Calculated properties

r2SCAN gives an In atom (bonded to 6 O; 3.82 Å from the defect) at an O vacancy (charge 0; the missing O was bonded to 2 In and 1 Zn; nearest metals In at 1.6 Å, In at 1.7 Å, Zn at 2.2 Å, Ga at 3.2 Å and Zn at 3.3 Å) in low-density amorphous InGaZnO4 (5.24 g/cm³) (remark: not checked against measurements; a learned potential made the glass; with the core hole its sign may differ) an initial-state In 1s binding energy relative to the average for indium in the defect-free film of 0.01 eV and a defect-induced initial-state shift in the In 1s binding energy of the same atom of 0.15 eV.